diamond-cubic germanium in Fd-3m, sulfur-vacancy complex (SGe–VGe), total magnetic moment 1 μB for q = -1 and 0 μB for q = -2 | hybrid DFT (HSE06) (remark: less sure for a partly filled level; depends on the cell's size; such values missed their lab check) | full width at half maximum of the emission band at 0 K for electron capture at charge -1 0.07 eV | emission linewidth at 0 K for hole capture by the -2 charge state 0.06 eV